First-principles data

amorphous InGaZnO₄ cooled from the melt at 270 K/ps, O atom (neighbours Ga at 1.77 Å (which has 4 O), Ga at 1.86 Å (4 O), In at 2.10 Å (5 O); 3.3 Å from the defect) at an O vacancy (charge +2; the missing O was bonded to 1 In and 2 Ga; nearest metals Ga at 2.1 Å, In at 2.2 Å, Ga at 2.4 Å, Zn at 3.0 Å and Ga at 3.0 Å) by r²SCAN (remark: not checked against measurements; a learned potential made the glass; includes a lasting rearrangement of the glass; without the cell's charged background, about 0.2 eV higher per unit of positive charge; with the core hole its sign may differ) -> O 1s binding energy shift in the initial-state approximation, relative to the O mean in the pristine film 0.73 eV, initial-state O 1s core-level binding energy shift relative to the same atom in the defect-free structure 0.69 eV